First-principles data

Compound; Symmetry; System; Functional; Remark; Result
β-Si3N4; -; nearest-neighbor V_N–Al_Si pair, charge +2, on the N site with 3 Si at 1.73 Å, atom: N with 2 Si at 1.72 Å and 1 Al at 1.76 Å, 1.8 Å from the defect; PBEsol ΔSCF on r2SCAN geometries; such values missed their lab check; "N 1s XPS chemical shift vs. the equivalent site in the defect-free crystal 0.50 eV; N 1s core-level binding energy shift relative to the average over N sites in the perfect crystal 0.60 eV"
pristine RuAl (110) facet; -; N atom (bonded to N, and to Ru of the surface) of intact adsorbed N2, adsorbed at an areal density of 1.00/nm²; r2SCAN ΔSCF on r2SCAN+rVV10 geometries; not checked against measurements; "N 1s binding energy plus the adsorbate-free surface's work function, minus the same level's binding energy for N bonded to N in gas-phase N2 -4.83 eV; initial-state component of the N 1s binding-energy shift with respect to N bonded to one other N in the free N2 molecule (vacuum-referenced by adding the adsorbate-free surface's work function) 0.58 eV; final-state contribution to the N 1s core-level shift relative to N bonded to N in gas-phase N2 after adding the work function of the adsorbate-free surface -5.41 eV"
hydroxylated (-111) surface of monoclinic HfO2 with 2.3 terminal and 2.3 bridging OH groups per nm²; -; "N atom (in C6H18HfN3O3; bonded to 2 C and Hf) of the adsorbed product of the step O-Hf(NMe2)3* + O3 → O-Hf(NMe2)2(NMeCH2-OOOH)* (earlier: Hf(NMe2)4 binds at O-H and loses NMe2 as HNMe2), adsorbed at an areal density of 0.76/nm²"; HSE06 ΔSCF on r2SCAN+rVV10 geometries; "not checked against measurements; the product may have lower forms"; N 1s CLS vs. the N site with one Hf and 2 C as bonded neighbours in gas-phase TDMAHf -0.58 eV
pristine Ru(0001); -; "N atom (in C8H24N4Ta; bonded to 2 C and Ta, and to Ru of the surface; N-C 1.46 to 1.47 Å, N-Ta 2.08 Å, N-surface Ru 2.25 Å) of reacted Ta(NMe2)5 (split into C8H24N4Ta (on Ru) and C2H6N (on Ru)), adsorbed at an areal density of 0.99/nm²"; r2SCAN ΔSCF on r2SCAN+rVV10 geometries; "not checked against measurements; other products may be lower"; "shift in nitrogen 1s binding energy from the mean value for inequivalent nitrogen atoms bonded to 2 C and Ta in gaseous pentakis(dimethylamino)tantalum, after addition of the adsorbate-free surface's work function 1.13 eV; initial-state part of the N 1s shift (relative to N bonded to 2 C and Ta in gaseous Ta(NMe2)5, the mean over its unlike such atoms, after adding the adsorbate-free surface's work function) 3.28 eV; final-state (screening) part of the N 1s shift (relative to N bonded to 2 C and Ta in gaseous Ta(NMe2)5, the mean over its unlike such atoms, after adding the adsorbate-free surface's work function) -2.15 eV"
bare Rh(111); -; "N atom (in C2H6NSi; bonded to 2 C and Si) of reacted SiH3(NMe2) (split into C2H6NSi (on Rh) and 3 × H (on Rh)), coverage 1.01 per nm²"; PBEsol ΔSCF on r2SCAN+rVV10 geometries; "not checked against measurements; other products may be lower"; core-level N 1s binding-energy shift (relative to N bonded to 2 C and Si in gaseous SiH3(NMe2), after adding the adsorbate-free surface's work function) -0.77 eV
(101)-oriented α-cristobalite SiO2 with a single-silanol surface concentration of 4.9 × 10¹⁴ cm⁻²; -; "N atom (in C6H20InN3; bonded to H, 2 C and In; donating an H bond to O; one of 2 alike) of reacted In(NMe2)3 (turned into C6H20InN3 (with H2 from the slab, on O)), adsorbed at an areal density of 0.61/nm²"; r2SCAN ΔSCF on r2SCAN+rVV10 geometries; "not checked against measurements; other products may be lower"; "core-level N 1s binding-energy shift (relative to N bonded to 2 C and In in gaseous In(NMe2)3) 2.89 eV; initial-state part of the N 1s shift (relative to N bonded to 2 C and In in gaseous In(NMe2)3) 2.89 eV; final-state (screening) part of the N 1s shift (relative to N bonded to 2 C and In in gaseous In(NMe2)3) 0.00 eV"
hydroxylated anatase TiO2(001), with 4.7 terminal OH per nm²; -; "N atom (in C11H24HfN3; bonded to H, 2 C and Hf) of reacted HfCp(NMe2)3 (turned into C11H24HfN3 (with H from the slab, on O)), coverage 0.78 per nm²"; r2SCAN ΔSCF on r2SCAN+rVV10 geometries; "not checked against measurements; the real surface's full reconstruction is left out; other products may be lower"; "N 1s BE shift with respect to N attached to 2 C and one Hf in the free CpHf(NMe2)3 molecule 2.11 eV; initial-state component of the N 1s chemical shift with respect to N with one Hf and 2 C neighbours in cyclopentadienyl tris(dimethylamino)hafnium vapour 2.51 eV; electronic relaxation component of the N 1s core-electron binding energy (CEBE) shift from N coordinated by 2 C and one Hf in gas-phase (C5H5)Hf[N(CH3)2]3 -0.40 eV"
Si3N4 on (001) silicon; -; "N atom (bonded to 3 Si at 1.71 to 1.76 Å; 2.6 Å from the defect's centre; 0.1 Å into the amorphous Si3N4 from the interface) at an N dangling bond (backed by two Si) with O in place of the N (charge 0; 0.6 Å into the amorphous Si3N4 from the interface) in a stack"; r2SCAN ΔSCF on HSE06 geometries; "atoms' shifts narrowly missed their lab check; one small model of the interface"; N 1s XPS peak shift toward higher binding energy from the average position inside the amorphous Si3N4 before the defect is introduced -0.36 eV
Si(100)(2×1) with 0.5 ML OH and 0.5 ML H paired on each dimer, with OH confined to one side of the row; -; "N atom (in C6H19N3Sn; bonded to 2 C and Sn; one of 2 alike) of reacted Sn(NMe2)4 (split into C6H19N3Sn (with H from the slab, on Si) and C2H6N (on Si)), adsorbed at an areal density of 0.85/nm²"; PBEsol ΔSCF on r2SCAN+rVV10 geometries; "not checked against measurements; other products may be lower"; ΔEB(N 1s) vs. gas-phase Sn[N(CH3)2]4 (N bonded to 2 C and Sn) -0.69 eV
α-GaN; -; nearest-neighbor F_N–B_Ga pair, charge 0, atom: N with 1 B at 1.61 Å and 3 Ga at 1.95 to 2.01 Å, 1.6 Å from the defect; r2SCAN ΔSCF; such values missed their lab check; "N 1s binding energy shift with respect to the pristine bulk 0.22 eV; N 1s initial-state CLS vs. defect-free bulk 0.12 eV; final-state term of the N 1s CLS (referenced to the defect-free bulk) 0.10 eV"
adsorbate-free CoSi2(111) cut to expose an intact Si-Co-Si sandwich layer; -; N atom (bonded to O, and to 2 Si and Co of the surface) of intact adsorbed NO, adsorbed at an areal density of 0.91/nm²; r2SCAN ΔSCF on r2SCAN+rVV10 geometries; not checked against measurements; "N 1s CLS relative to N coordinated to 3 H in an isolated NH3 molecule, with the pre-adsorption surface work function added -1.30 eV; initial-state contribution to ΔCEBE(N 1s) w.r.t. N bonded to 3 H in an isolated NH3 molecule, with the work function φ of the adsorbate-free slab added 4.07 eV; screening contribution ΔE_scr to the N 1s XPS shift from N with 3 H nearest neighbours in NH3 vapour, after adding the surface's pre-adsorption work function -5.37 eV"
bare TiN(100); -; "N atom (bonded to 2 H and N, and to Ti of the surface; one of 2 alike) of intact adsorbed N2H4, coverage 0.86 per nm²"; RPBE ΔSCF on r2SCAN+rVV10 geometries; not checked against measurements; N 1s binding energy shift with respect to N bound to 2 H and another N in gaseous N2H4 (adsorbate-free surface's work function added) -1.86 eV
diamond-cubic Ge; -; nearest-neighbor N_Ge–As_Ge pair, at the measured lattice, charge 0, atom: N with 3 Ge at 1.94 to 1.95 Å, part of the defect; PBEsol ΔSCF on r2SCAN geometries; "such values missed their lab check; one k-point can split like atoms by about 0.3 eV; less sure, as charge may have moved towards the hole"; N 1s XPS chemical shift vs. N on the Ge site (q = -1) 0.26 eV
TiN(001)/m-HfO2(010)/TiN(001) (+3.7 O/nm²); -; "N atom (bonded to 6 Ti at 2.08 to 2.17 Å; 3.0 Å from the defect's centre; 2.1 Å into the electrode from the electrode's outer plane) at an N vacancy (4.2 Å into the electrode from the electrode's outer plane) in a stack"; LAK ΔSCF on r2SCAN geometries; "atoms' shifts narrowly missed their lab check; one small model of the interface"; change in the same atom's N 1s binding energy on introducing the defect 0.17 eV
wurtzite AlN; #186; Re_Al defect, charge 0, atom: N with 4 Al at 1.91 to 1.95 Å and 1 Re at 2.58 Å, 2.6 Å from the defect; HSE06 ΔSCF on r2SCAN geometries; such values missed their lab check; N 1s binding energy shift with respect to the pristine bulk 0.47 eV
pristine W(110); -; "N atom (in C8H22MoN4; bonded to 2 C and Mo, and to W of the surface; N-C 1.44 to 1.46 Å, N-Mo 2.29 Å, N-surface W 2.14 Å; one of 2 alike) of reacted Mo(NMe2)4 (split into C8H22MoN4 (on W) and 2 × H (on W)), adsorbed at an areal density of 0.88/nm²"; r2SCAN ΔSCF on r2SCAN+rVV10 geometries; "not checked against measurements; other products may be lower"; "core-level N 1s binding-energy shift (relative to N bonded to 2 C and Mo in gaseous Mo(NMe2)4, after adding the adsorbate-free surface's work function) -0.22 eV; initial-state part of the N 1s shift (relative to N bonded to 2 C and Mo in gaseous Mo(NMe2)4, after adding the adsorbate-free surface's work function) 2.30 eV; final-state (screening) part of the N 1s shift (relative to N bonded to 2 C and Mo in gaseous Mo(NMe2)4, after adding the adsorbate-free surface's work function) -2.52 eV"